Calculated properties

HSE06-D3(BJ) gives the band of the Si-N stretch of NH bonded to Hf and Si (mixed with the motion of the slab's own bonds; one mode per cell) at the reacting site after the step N-H* + HfCl4 → N-HfCl3* + HCl on (101)-oriented alpha-cristobalite SiO₂ with 4.9 surface NH₂ sites per nm² (1.6 nm² per periodic cell) (remark: not checked against measurements; one of several forms of this termination; the product may have lower forms) an out-of-plane IR intensity per cell of 130 km/mol.